{"compound": "Si0.44Y0.28Mg0.2Ti0.08O1.27N0.26 glass", "method": "DFT-r2SCAN", "remark": "a learned potential made the glass", "calculated gap with tail states [eV]": 2.81}
{"compound": "(MgO)0.625(Al2O3)0.187(SiO2)0.125(Ta2O5)0.062 glass", "method": "DFT-r2SCAN", "remark": "a learned potential made the glass", "calculated gap with tail states [eV]": 3.92}
{"compound": "SiO2–TiO2 glass (92 mol% SiO2, 8 mol% TiO2)", "method": "DFT-HSE06", "remark": "a learned potential made the glass", "calculated gap with tail states [eV]": 5.17}
{"compound": "(SiO2)0.693(Al2O3)0.307 glass", "method": "DFT-HSE06", "remark": "a learned potential made the glass", "calculated gap with tail states [eV]": 5.74}
{"compound": "(Al2O3)0.403(La2O3)0.21(SiO2)0.387 glass", "method": "DFT-HSE06", "remark": "a learned potential made the glass", "calculated gap with tail states [eV]": 5.47}
{"compound": "amorphous Al49Si33Ta18 oxide", "method": "DFT-r2SCAN", "remark": "a learned potential made the glass", "calculated gap with tail states [eV]": 3.84}
{"compound": "(MgO)0.65(SiO2)0.35 glass", "method": "DFT-HSE06", "remark": "a learned potential made the glass", "calculated gap with tail states [eV]": 5.25}
{"compound": "Si0.93Ti0.07O1.381N0.413 glass", "method": "DFT-HSE06", "remark": "a learned potential made the glass", "calculated gap with tail states [eV]": 3.22}
{"compound": "(SiO2)0.71(Ta2O5)0.29 glass", "method": "DFT-r2SCAN", "remark": "a learned potential made the glass", "calculated gap with tail states [eV]": 4.01}
{"compound": "(SiO2)0.78(La2O3)0.22 glass", "method": "DFT-HSE06", "remark": "a learned potential made the glass", "calculated gap with tail states [eV]": 5.87}
{"compound": "amorphous Mg54Si37Sc9 oxide", "method": "DFT-HSE06", "remark": "a learned potential made the glass", "calculated gap with tail states [eV]": 5.42}
{"compound": "amorphous Si56La38Mg6 oxide", "method": "DFT-HSE06", "remark": "a learned potential made the glass", "calculated gap with tail states [eV]": 5.61}
{"compound": "(Al2O3)0.482(La2O3)0.272(SiO2)0.246 glass", "method": "DFT-HSE06", "remark": "a learned potential made the glass", "calculated gap with tail states [eV]": 5.56}
{"compound": "Si0.64Mg0.36O0.82N0.547 glass", "method": "DFT-HSE06", "remark": "a learned potential made the glass", "calculated gap with tail states [eV]": 3.97}
{"compound": "Si0.8Ta0.2O1.208N0.595 glass", "method": "DFT-r2SCAN", "remark": "a learned potential made the glass", "calculated gap with tail states [eV]": 2.38}
{"compound": "(SiO2)0.675(La2O3)0.205(Y2O3)0.119 glass", "method": "DFT-HSE06", "remark": "a learned potential made the glass", "calculated gap with tail states [eV]": 5.65}
{"compound": "(SiO2)0.63(Y2O3)0.233(Al2O3)0.137 glass", "method": "DFT-HSE06", "remark": "a learned potential made the glass", "calculated gap with tail states [eV]": 5.70}
{"compound": "Al0.56Si0.38Ti0.06O1.008N0.474 glass", "method": "DFT-r2SCAN", "remark": "a learned potential made the glass", "calculated gap with tail states [eV]": 2.40}